First-principles data

compound; system; functional; remark; shortest N–Ta bond [angstrom]; maximum N–Ta bond length [angstrom]; N(surface)-Ta(adsorbate) bond distance [angstrom]
clean, distorted cubic TaN(100) surface; "surface N atom (bonded to 4 Ta, and to Ta of the adsorbate; 0.4 Å above the adsorbate-free surface's top heavy atom) beside intact adsorbed Ta(NMe2)5, coverage = 0.65/nm2"; r²SCAN+rVV10; "the thin slab distorts; the surface is metastable, as it has a lower form; partly dissociated, with a bond stretched by over 18%"; 2.18; 2.36; 2.09